Calculated properties

non-crystalline Si2N2O with functional groups at areal densities of 1.7 nm⁻² (NH2), 3.4 nm⁻² (OH) and 3.4 nm⁻² (NH), etch step (*NH)2(*O)SiF + HF(g) + H2O(g) → (*NH)2SiF2 + *OH + H2O(g) (HF breaking the Si-O back bond, with H2O as the proton's relay), at the Si that starts bonded to F at 1.59, O at 1.64, N at 1.69 and N at 1.71 Å, whose 1.64 Å bond breaks, 1.18 nm² cell / r2SCAN+rVV10 (remark: its edge-sharing tetrahedra may be unusually reactive; one patch of a glass that a learned potential made; one site of one small amorphous model; the surface is metastable, as it has a lower form) / newly formed Si–F bond distance in the product state 1.59 Å / newly formed O–H bond distance in the product state 0.98 Å
(100) silicon with a 2×1 dimer reconstruction and every dimer atom singly F-terminated, etch step (*Si)2(*SiF)SiF + HF(g) → (*Si)(*SiF)SiF2 + *SiH (HF breaking the Si-Si back bond; biaxially strained by +2%), 1.23 nm² cell / r2SCAN+rVV10 / newly formed Si–F bond distance in the product state 1.59 Å / newly formed Si–H bond distance in the product state 1.49 Å